Computed values

* A-type La2O3, vanadium-for-lanthanum substitution, net spin 1 μB at charge +3 and 0 μB at charge +2: HISS (remark: such values missed their lab check) structural relaxation energy of the q = +3 state from the atomic positions of the q = +2 state 1.16 eV, Huang–Rhys factor S for relaxation in charge state +3 from the geometry of charge state +2 42, effective phonon energy at charge +3, +3/+2 configuration coordinate 23 meV, structural relaxation energy of the q = +2 state from the atomic positions of the q = +3 state 1.25 eV, Huang–Rhys factor S for relaxation in charge state +2 from the geometry of charge state +3 41, effective phonon energy at charge +2, +3/+2 configuration coordinate 26 meV